Q: What does RPA@r²SCAN give for ScInAlGaN4 in Cm (remark: doubtful: the cell and its end members may not have kept one structure)?
A: The excess enthalpy over a mechanical mixture of Cm ScInAl2N4 and Cm ScInGa2N4 is 1.891 meV per atom.